Within DFT-PBEsol, BiSbO3 [P21] (remark: doubtful: the cell and its end members may not have kept one structure) is found to have an energy of mixing from Bi2O3 and Sb2O3 in the P21/c structure of -11.30 meV/atom.